Calculated properties

* Ge dangling bond back-bonded to two Ge and one O near the SiO2/Ge(001) interface, 0.6 Å into the Ge from interface 1, total charge 0, reaction: Ge• + NH3 → Ge-NH2 + H: r2SCAN + harmonic transition-state theory (remark: one path at one site in one model; the bonds that change differ from those named; the released atom ends up bonded, not free; only H's modes are counted; no tunnelling; not checked against measurements) reverse H/D kinetic isotope effect at 125 °C 2.5, reverse H/D kinetic isotope effect at 400 °C 1.8
* a Si dangling bond (backed by two Si and one O) near the interface of HfO2 on Si(001), 0.4 Å into the Si from interface 1, the upper (001) face of Si against HfO2, total charge +1, reaction: Si-H → bare Si + H in a nearby bond: r2SCAN + harmonic transition-state theory (remark: one path at one site in one model; only H's modes are counted; no tunnelling; the same calculation in HSE06 missed its lab check) reverse H/D kinetic isotope effect at 125 °C 1.8, reverse H/D kinetic isotope effect at 400 °C 1.5
* SiO2 on biaxially strained Si0.5Ge0.5(001) (in-plane lattice constant of Si), Si dangling bond (backed by two Si and one Ge, a centre of the Pb family) near the interface, 0.9 Å into the Si0.5Ge0.5 from interface 1, total charge 0, reaction: Si• + NH3 → Si-NH2 + H: r2SCAN + harmonic transition-state theory (remark: one path at one site in one model; the bonds that change differ from those named; the released atom ends up bonded, not free; may include a change elsewhere in the stack; the products have a lower arrangement; only H's modes are counted; no tunnelling; not checked against measurements) reverse H/D kinetic isotope effect at 125 °C 2.4, reverse H/D kinetic isotope effect at 400 °C 1.8
* Si dangling bond back-bonded to two Si and one O near the HfSiO4/Si(001) interface, 0.7 Å into the Si from interface 1, the upper (001) face of Si against HfSiO4, total charge 0, reaction: Si-H + H′2 → Si-H′ + HH′: r2SCAN + harmonic transition-state theory (remark: one path at one site in one model; the products have a lower arrangement; only H's modes are counted; no tunnelling; the same calculation in HSE06 missed its lab check) reverse H/D kinetic isotope effect at 125 °C 2.5, reverse H/D kinetic isotope effect at 400 °C 2.1
* near-interface Ge dangling-bond defect backed by one Ge and two Si at SiO2 on relaxed Si0.75Ge0.25(001), 0.9 Å into the Si0.75Ge0.25 from interface 1, total charge 0, reaction: Ge• + HF → Ge-F + H: r2SCAN + harmonic transition-state theory (remark: one path at one site in one model; the released atom ends up bonded, not free; the products have a lower arrangement; only H's modes are counted; no tunnelling; not checked against measurements) reverse H/D kinetic isotope effect at 125 °C 2.4, reverse H/D kinetic isotope effect at 400 °C 1.8
* SiO2/Si(001) interface, Si dangling bond (backed by three Si, a model of the Pb1 centre) near the interface, 0.6 Å into the Si from interface 2, total charge 0, reaction: Si-H + H2S → Si-SH + H2: r2SCAN + harmonic transition-state theory (remark: one path at one site in one model; only H's modes are counted; no tunnelling; not checked against measurements) reverse H/D kinetic isotope effect at 125 °C 2.7, reverse H/D kinetic isotope effect at 400 °C 2.3